DFT results

Within HSE06 on r²SCAN+rVV10 geometries, the 180° domain wall on (11-20) in wurtzite Al0.417Ga0.583N (the armchair inversion boundary, one random arrangement of 240 sites) (remark: not checked against measurements) is found to have a DW energy of 342 mJ/m² and an average activation energy per unit wall area for moving a flat domain wall by one step of 333 mJ/m².
Within LDA on r²SCAN+rVV10 geometries, the 180-degree domain wall lying in (010) in ferroelectric Pca21 Hf0.964Y0.018Nb0.018O2 (opposite tetragonal pattern on the two sides, polar layers in registry, local Pbca structure, one random alloy configuration, 168-site supercell) (remark: not checked against measurements) is found to have a DW energy of -34 mJ/m².
the 180° domain boundary on (11-20) in wurtzite Al0.667Yb0.333N ((11-20) armchair IDB, one 240-site random-alloy cell) was studied in LDA on r²SCAN+rVV10 geometries (remark: not checked against measurements), where its DW energy equals 223 mJ/m².
the 180° domain wall on (10-10) in wurtzite ZnO (the zigzag inversion boundary IDB*, at +2% biaxial strain across the polar axis) was studied in LDA on r²SCAN+rVV10 geometries (remark: not checked against measurements), where its DW energy equals 163.1 mJ/m² and its energy barrier for domain-wall motion by one step, per unit area equals 189.4 mJ/m².
the 180-degree domain wall lying in (100) in ferroelectric Pca21 HfO2 (with the tetragonal pattern reversed and the polar layers in register, at -3% biaxial strain across the polar axis) was studied in HSE06 on r²SCAN+rVV10 geometries (remark: not checked against measurements), where its DW energy equals 162 mJ/m² and its Eb for moving the whole wall by one step via oxygen crossing the cation plane equals 51.0 mJ/m².
Within r2SCAN meta-GGA, the 180° domain boundary on (10-10) in wurtzite SiC (zigzag inversion domain boundary IDB*) (remark: not checked against measurements) is found to have a DW energy of 465 mJ/m², an energy barrier for domain-wall motion by one step, per unit area of 999.6 mJ/m² and a change in polarization across the domain wall of 381.9 μC/cm2.
Within r2SCAN meta-GGA, the 180° domain boundary on (10-10) in wurtzite AlN (IDB* boundary on {10-10}, +2% equibiaxial strain ⊥ c) (remark: not checked against measurements) is found to have a DW energy of 222 mJ/m², an energy barrier for domain-wall motion by one step, per unit area of 434.4 mJ/m² and a change in polarization across the domain wall of 251.0 μC/cm2.
Within r2SCAN meta-GGA, the 180° domain wall on (010) in polar orthorhombic (Pca21) Hf0.5Zr0.5O2 (with the tetragonal pattern kept and the polar layers in register, cations ordered in planes that alternate along c) (remark: not checked against measurements) is found to have a DW energy of 337.5 mJ/m², an Eb for moving the whole wall by one step via oxygen crossing the cation plane of 542.2 mJ/m² and a change in polarization across the wall, with oxygen crossing the cation plane of 137.3 μC/cm2.
the 180° domain boundary on (10-10) in wurtzite Al0.667Ca0.167Si0.167N (zigzag inversion domain boundary (IDB*), single random configuration of 216 sites) was studied in LDA on r²SCAN+rVV10 geometries (remark: not checked against measurements; a lower form on the path isn't counted), where its DW energy equals 159 mJ/m² and its average activation energy per unit wall area for moving a flat domain wall by one step equals 485 mJ/m².
the 180° domain boundary on (21-30) in wurtzite Al0.750Ga0.250N (kinked IDB*, kink spacing 2½ cells, migrating by kink motion, single random configuration of 216 sites) was studied in r²SCAN+rVV10 (remark: not checked against measurements), where its DW energy equals 320 mJ/m².
the 180° domain boundary on (11-20) in wurtzite Al0.500Mg0.250Ti0.250N ((11-20) armchair IDB, one 240-site random-alloy cell) was studied in r²SCAN+rVV10 (remark: not checked against measurements), where its DW energy equals 215 mJ/m² and its average activation energy per unit wall area for moving a flat domain wall by one step equals 152 mJ/m².
Within r2SCAN meta-GGA, the 180° domain boundary on (21-30) in wurtzite GaP (stepped IDB* (a kink each 2½ cells), propagating through movement of those kinks, under +3% c-plane biaxial strain) (remark: not checked against measurements) is found to have a DW energy of 226.4 mJ/m², an energy barrier for domain-wall motion by one step, per unit area of 172.5 mJ/m² and a change in polarization across the domain wall of 178.7 μC/cm2.
the 180-degree domain wall lying in (100) in ferroelectric Pca21 ZrO2 (tetragonal mode keeps its sign, polar-layer registry shifted by half a unit cell, lattice strain of 0% in a and +1.5% in b, normal to the polar direction) was studied in GGA-PBEsol (remark: not checked against measurements; the wall didn't survive in r2SCAN+rVV10), where its DW energy equals 326.1 mJ/m² and its Em of the whole wall for one step, with O retained in its cation tetrahedron equals 8.7 mJ/m².
Within PBEsol on r²SCAN+rVV10 geometries, the 180° domain boundary on (10-10) in wurtzite Al0.926Y0.037B0.037N (zigzag inversion domain boundary (IDB*), single random configuration of 216 sites) (remark: not checked against measurements) is found to have a DW energy of 228 mJ/m² and an average activation energy per unit wall area for moving a flat domain wall by one step of 481 mJ/m².
the 180-degree domain wall lying in (010) in ferroelectric Pca21 Hf0.929La0.036Ta0.036O2 (opposite tetragonal pattern on the two sides, polar layers in registry, local Pbca structure, one random alloy configuration, 168-site supercell) was studied in r²SCAN+rVV10 (remark: not checked against measurements), where its DW energy equals -58 mJ/m².
the 180° domain boundary on (11-20) in wurtzite Al0.833Yb0.167N ((11-20) armchair IDB, one 240-site random-alloy cell) was studied in HSE06 on r²SCAN+rVV10 geometries (remark: not checked against measurements), where its DW energy equals 252 mJ/m² and its average activation energy per unit wall area for moving a flat domain wall by one step equals 250 mJ/m².